DFT results

hydroxylated Al2O3(0001) of the α phase, with 15.3 bridging OH groups per nm², reaction O-H* + GeCl4 → O-GeCl3* + HCl (first ligand exchange), 1.37 nm² cell | r2SCAN+rVV10 | change in slab dipole per cell along the outward normal from before to after the step, once any volatile product has left: -0.41 e Å
bare siloxane-terminated α-quartz SiO2(0001), reaction SiH(NMe2)3 → SiH(NMe2)2* + NMe2* (dissociative adsorption), 1.44 nm² cell | r2SCAN+rVV10 (remark: another bond may react more easily; may be largely strain) | surface-normal dipole change per cell (outward positive), from the surface before the step to the adsorbed products: 0.51 e Å
bare rutile GeO2(110) slab, etch step SOCl2(g) → Cl (on 1 Ge) + SOCl (on 1 Ge and 1 O) (SOCl2 breaking its S-Cl bond), 1.07 nm² cell | r2SCAN+rVV10 (remark: sensitive to the slab's thickness) | change Δp in the outward component of the cell's electric dipole moment from the starting surface to the final state with products adsorbed: 0.15 e Å
fluorinated bixbyite In2O3(111) at 10.1 F/nm², etch step *InF3 + *O + HF(g) + H2O(g) → *InF3-F + *O-H + H2O(g) (HF splitting its H-F bond over InF3 and O, with H2O as the proton's relay), at a site with one In that starts bonded to O at 2.09, O at 2.17, O at 2.29, F at 2.11, F at 2.16 and F at 2.24 Å, 1.78 nm² cell | r2SCAN+rVV10 (remark: a surface atom is also pulled from its site; the surface has many forms, and lower ones may exist) | dipole moment change Δμ_z per cell (z pointing out of the surface, after minus before the step, any volatile product removed): 0.08 e Å
Si0.5Ge0.5(100)(2×1) with two Cl per dimer (one on each atom), etch step (*Si)GeCl3 + *Si-Cl → *Si-*Si + GeCl4(g), where the two that stay were already bonded before the step (GeCl4 leaving, with a neighbour's Cl; once the site has reacted with 2 HCl), at the Ge that starts bonded to Cl at 2.15, Cl at 2.15, Cl at 2.15 and Si at 2.43 Å, whose 2.43 Å bond breaks, 1.22 nm² cell | r2SCAN+rVV10 (remark: includes the strain of a crowded layer; one random arrangement of the alloy) | change Δp in the outward component of the cell's electric dipole moment from the starting surface to the activated complex: 0.43 e Å | Hirshfeld charge of the reacting Ge in the TS: 0.40 e | Hirshfeld charge of the reacting Cl in the TS: 0.03 e
bare GaAs(110), etch step *GaCl + Cl2(g) → *GaCl-Cl + Cl (on 1 As), where Cl is shared with Ga (Cl2 splitting its Cl-Cl bond; once the site has reacted with 1 Cl2), 1.35 nm² cell | r2SCAN+rVV10 (remark: the molecule first splits at other atoms; the saddle covers only a later part of the step) | change Δp in the outward component of the cell's electric dipole moment from the starting surface to the activated complex: -0.07 e Å
otherwise pristine Si(001)(2×1), reaction AlCl2* → AlCl* + Cl* (decomposition of an adsorbed fragment; the group's Cl moves to a surface Si atom that is three or more bonds from its site) at neighbouring atoms of two dimers in one row (Si-AlCl2 and Si-Cl), 2.36 nm² cell | r2SCAN+rVV10 (remark: the surface rearranged as it relaxed) | change in outward electric dipole moment per cell on forming the activated complex from the unreacted surface: 0.22 e Å | Hirshfeld partial charge of the reacting Al at the TS: 0.30 e | Hirshfeld partial charge of the reacting Cl at the TS: -0.06 e | surface-normal dipole change per cell (outward positive), from the surface before the step to the adsorbed products: 0.23 e Å
β-Si3N4(0001) surface with 6.0 OH groups and 6.0 NH groups per nm², etch step (*N)2SiF2 + HF(g) + H2O(g) → (*N)SiF3 + *NH + H2O(g) (HF breaking the Si-N back bond, with H2O as the proton's relay; once the site has reacted with 1 HF; the site also has a dative bond to *NH2), 1.50 nm² cell | r2SCAN+rVV10 (remark: the surface is metastable, as it has a lower form) | dipole moment change Δμ_z per cell (z pointing out of the surface, after minus before the step, any volatile product removed): 0.15 e Å
a-InGaZnO4 (6.9 OH/nm²), reaction O-H* + ZrCp(NMe2)3 → O-Zr(C5H5)(NMe2)2* + HNMe2 (first ligand exchange), 1.16 nm² cell | r2SCAN+rVV10 (remark: one patch of a glass that a learned potential made) | change in slab dipole per cell along the outward normal from before to after the step, once any volatile product has left: 0.41 e Å
Br-terminated Ge(100)-(2×1) (one Br per dimer atom), etch step (*Ge)2(*GeBr)GeBr + H2O(g) → (*Ge)2GeBr(OH) + *GeHBr (H2O breaking the Ge-Ge dimer bond), 1.28 nm² cell | r2SCAN+rVV10 | change Δp in the outward component of the cell's electric dipole moment from the starting surface to the activated complex: 0.10 e Å | Hirshfeld charge of the reacting O in the TS: -0.20 e | Hirshfeld charge of the reacting H in the TS: 0.03 e | change Δp in the outward component of the cell's electric dipole moment from the starting surface to the final state with products adsorbed: 0.02 e Å
hydroxylated monoclinic HfO2(-111), with 2.3 terminal OH and 2.3 bridging OH per nm², reaction O-H* + GaMe3 → O-GaMe2* + CH4 (first ligand exchange), 1.31 nm² cell | r2SCAN+rVV10 (remark: other bonds change too) | change in outward electric dipole moment per cell on forming the activated complex from the unreacted surface: 0.07 e Å | highest occupied level of the slab relative to the vacuum level after the reaction and removal of any gaseous product: -6.57 eV | vacuum-referenced LUMO level of the slab after the step and desorption of any gaseous product: -1.85 eV | change in slab dipole per cell along the outward normal from before to after the step, once any volatile product has left: 0.27 e Å
a-Si2N2O with coverages of 1.7 nm⁻² for NH2, 3.4 nm⁻² for OH and 3.4 nm⁻² for NH, etch step (*N)(*O)2Si(OH) + H2O(g) → (*O)2Si(OH)2 + *NH (H2O breaking the Si-N back bond), at the Si that starts bonded to O at 1.62, O at 1.63, O at 1.63 and N at 1.71 Å, whose 1.71 Å bond breaks, 1.18 nm² cell | r2SCAN+rVV10 (remark: its edge-sharing tetrahedra may be unusually reactive; one patch of a glass that a learned potential made; one site of one small amorphous model; the surface is metastable, as it has a lower form) | change Δp in the outward component of the cell's electric dipole moment from the starting surface to the final state with products adsorbed: 0.21 e Å
clean (11-20)-oriented AlN surface, neutral Sn atom on Al's site, 1.07 nm² cell | r2SCAN+rVV10 (remark: the reference has a trapped carrier, so it depends on that one's depth) | change in the cell's outward dipole (with Sn in the top atomic layer, from the slab with Sn in the fifth atomic layer): 0.83 e Å | change in the cell's outward dipole (with Sn in the second atomic layer, from the slab with Sn in the fifth atomic layer): 0.56 e Å | change in the cell's outward dipole (with Sn in the third atomic layer, from the slab with Sn in the fifth atomic layer): 0.38 e Å | change in the cell's outward dipole (with Sn in the fourth atomic layer, from the slab with Sn in the fifth atomic layer): 0.18 e Å